Computed values

[vdW-DF-C09] zirconium(IV) sulfide (ZrS2) [R-3m], 1 GPa: volume per atom = 21.8 Å³ per atom